Calculated properties

monoclinic Al$_2$PAs in Cm, monoclinic by PBE -> mass per unit volume 2.996 g/cm^3, nearest-neighbor distance averaged over all atoms 2.409 Å, a-axis length 13.17 Å, b-axis length 3.972 Å, length of lattice vector c 6.880 Å, lattice angle β of the conventional cell 100.0 deg
trigonal MoWSi$_2$C$_4$ in P3m1, trigonal, P3m1-type order, 20% pairs of dissimilar atoms by PBEsol -> volume 11 A^3/atom
monoclinic PtSnS$_2$Se$_2$ in P2/m, monoclinic by LDA (remark: doubtful: the gap is so narrow that the bands may be crossed or inverted) -> theoretical minimum direct energy gap 0.430 eV
Nb by PW91 -> near-Fermi-level density of states (DOS, window half-width ≈ 0.2 eV) 1.558 states/eV per atom, ⟨v$_F$⟩ 5.489 10⁵ m/s
orthorhombic B$_3$P$_2$Sb in Imm2, orthorhombic by PBE+D3(BJ) -> theoretical bandgap energy 0.6 eV
tetragonal Mn$_2$LaNaO$_6$ in P4/mmm, tetragonal, +1.6% [110] uniaxial strain, lateral dimensions fixed by PBEsol (remark: not the ground state) -> maximum site-projected spin moment 2.644 μB, elastic strain energy 2.497 meV/atom, tension-positive uniaxial stress 5.043 GPa
K3Sb in P63/mmc by HSE06@PBE -> theoretical minimum direct energy gap 1.006 eV [observed: band gap 1.1 eV (α)]
hexagonal Mn$_2$OSe in P$\bar{6}$m2, hexagonal, at 6 GPa by PBE (remark: doubtful) -> near-Fermi-level density of states (DOS, window half-width ≈ 0.4 eV) 0.479 states/eV per atom, near-E$_F$ spin polarization 29.08 %, maximum site-projected spin moment 4.441 μB
orthorhombic Pb$_2$Cs$_2$F$_3$Br$_3$ in Pmm2, orthorhombic by PBEsol (remark: doubtful) -> electron band mass 0.60 mₑ
trigonal InY$_2$N$_3$ in P$\bar{3}$m1, trigonal, at the lattice parameters of Sc$_2$InN$_3$ by PBEsol -> nearest-neighbor distance averaged over all atoms 2.257 Å, average Y-site bond length (6 nearest neighbors) 2.281 Å
Ti2NbVO8 in C2/m, at 1.5 GPa by LDA -> volume 10 A^3/atom
spinel V$_3$O$_4$, +2.4% (001) biaxial strain, out-of-plane dimension fixed by PBEsol -> net magnetization 1.0 μ_B/atom
AlNbO4 in P-4m2, on the lattice of ScNbO4 by r2SCAN -> hole eff. mass (directional harmonic avg.) 1.030 mₑ
monoclinic Ga$_5$InP$_6$ in Cm, monoclinic, biaxially strained by +1.5% in the (001) plane by PBE -> wavenumber of the lowest-lying optical phonon at the Brillouin zone centre (negative if imaginary) 60.50 1/cm
monoclinic Ga$_7$InP$_5$As$_3$ in Cm, monoclinic by PBE -> hole eff. mass (directional harmonic avg.) 0.130 mₑ
monoclinic SnGe$_3$Te$_4$ in Cm, monoclinic, biaxially strained by +2.4% in the (001) plane by PBEsol -> volume 28 A^3/atom
Sn4SSe7 in Pm by PBE+D3(BJ) -> mass per unit volume 5.543 g/cm^3, nearest-neighbor distance averaged over all atoms 2.583 Å, a-axis length 6.741 Å, b-axis length 4.205 Å, length of lattice vector c 11.20 Å, lattice angle β of the conventional cell 90.37 deg
Ge6SeTe5 in Cm by SCAN (remark: doubtful) -> hole eff. mass (directional harmonic avg.) 0.144 mₑ
CaNdCrO4 in C2/m by PBE+U -> ΔE$_f$ -3.2 eV atom⁻¹
CuNi2O3 in C2/m, -2.4% uniaxial strain along [001], other dimensions held by PBEsol -> near-Fermi-level density of states (DOS, window half-width ≈ 0.4 eV) 0.470 states/eV per atom, near-E$_F$ spin polarization -9.33 %, maximum site-projected spin moment 1.194 μB, elastic strain energy 4.708 meV/atom, tension-positive uniaxial stress -6.673 GPa
tetragonal FeCu$_2$GeTe$_4$ in I$\bar{4}$2m, tetragonal, at 4 GPa by PBE -> net magnetization 0.4 μ_B/atom
B2 AlIr in Pm-3m by PBE (remark: doubtful) -> near-Fermi-level density of states (DOS, window half-width ≈ 0.2 eV) 0.281 states/eV per atom
HfCoPt6 in P4/mmm by SevenNet-l3i5 (machine-learned potential) -> volume 16 A^3/atom
MoSbBr in P-6m2 by PBE+D3(BJ) -> mass per unit volume 7.629 g/cm^3, nearest-neighbor distance averaged over all atoms 2.717 Å, a-axis length 3.239 Å, length of lattice vector c 14.26 Å, average Sb-site bond length (3 nearest neighbors) 2.784 Å